Computed values

Q: What does DFT (r2SCAN) give for NaMgF₃ (sodium magnesium trifluoride) in Pm-3m?
A: The conduction-band density-of-states effective mass is 0.56 m₀, the conduction-band effective DOS at room temperature is 1.1e+19 cm^-3, the hole effective mass m_h* is 3.5 m₀, the hole DOS effective mass is 15 m₀, the N_v at room temperature is 1.4e+21 cm^-3 and the valence-band separation E_v1 − E_v2 is 0.00 eV.

Q: What does r2SCAN+U give for K₆MnF₈ in Fm-3m?
A: The conduction-band density-of-states effective mass is 0.39 m₀, the conduction-band effective DOS at room temperature is 6.1e+18 cm^-3, the CB1–CB2 separation within the CBM spin channel is 2.67 eV, the energy of the opposite-spin conduction band minimum above the CBM is 0.16 eV, the hole DOS effective mass is 24 m₀ and the N_v at room temperature is 3e+21 cm^-3.

Q: What does DFT (r2SCAN) give for LiRaLaTeO₆ in F-43m?
A: The conduction-band density-of-states effective mass is 12 m₀, the conduction-band effective DOS at room temperature is 1.1e+21 cm^-3, the energy offset of the second conduction band from the first is 0.00 eV, the hole effective mass m_h* is 2.8 m₀, the hole DOS effective mass is 11 m₀ and the N_v at room temperature is 9.2e+20 cm^-3.

Q: What does r2SCAN+rVV10 give for ordered SrTe₀.₈Se₀.₂ in I4/mmm?
A: The conduction-band density-of-states effective mass is 0.72 m₀, the conduction-band effective DOS at room temperature is 1.5e+19 cm^-3, the energy offset of the second conduction band from the first is 0.02 eV, the hole effective mass m_h* is 0.68 m₀, the hole DOS effective mass is 1.2 m₀ and the N_v at room temperature is 3.1e+19 cm^-3.

Q: What does DFT (r2SCAN) give for Ba2SnS3F2 in Pnma?
A: The conduction-band density-of-states effective mass is 1.2 m₀, the conduction-band effective DOS at room temperature is 3.3e+19 cm^-3, the energy offset of the second conduction band from the first is 0.00 eV, the hole effective mass m_h* is 1.9 m₀, the hole DOS effective mass is 3.6 m₀ and the N_v at room temperature is 1.7e+20 cm^-3.

Q: What does r2SCAN+rVV10 give for PtC₁₀N₂H₈Cl₂F₂ in P-1?
A: The conduction-band density-of-states effective mass is 4.4 m₀, the conduction-band effective DOS at room temperature is 2.3e+20 cm^-3, the energy offset of the second conduction band from the first is 0.29 eV, the hole DOS effective mass is 17 m₀, the N_v at room temperature is 1.7e+21 cm^-3 and the valence-band separation E_v1 − E_v2 is 0.28 eV.

Q: What does r2SCAN+rVV10 give for Na₃Pm₂TmSe₆ in C2/m?
A: The conduction-band density-of-states effective mass is 1.3 m₀, the conduction-band effective DOS at room temperature is 3.7e+19 cm^-3, the energy offset of the second conduction band from the first is 0.35 eV, the hole effective mass m_h* is 0.91 m₀, the hole DOS effective mass is 1.7 m₀ and the N_v at room temperature is 5.5e+19 cm^-3.

Q: What does r2SCAN+rVV10 give for CsLiOsCl₆ in P312?
A: The conduction-band density-of-states effective mass is 6.2 m₀, the conduction-band effective DOS at room temperature is 3.9e+20 cm^-3, the CB1–CB2 separation within the CBM spin channel is 0.01 eV, the energy of the opposite-spin conduction band minimum above the CBM is 1.93 eV, the hole effective mass m_h* is 11 m₀ and the hole DOS effective mass is 7.1 m₀.